According to r²SCAN, Ag9Si2O8(NO3) in P1 has a formation energy of -0.93 eV per atom. According to r²SCAN, NaEuSiO4 in Pnma has an electrons per atom (filled shells, O 2p) of 5.0 and a band centre from the valence band top (filled shells, O 2p) of -2.46 eV.